Calculated properties

Al2Ga3P3S3 (No. 25); DFT-HSE06; calculated direct gap Eg^dir 2.74 eV; bandgap calculated with spin–orbit coupling (SOC) 2.67 eV
Co2CaO4 (No. 88); DFT-HSE06; calculated direct gap Eg^dir 3.06 eV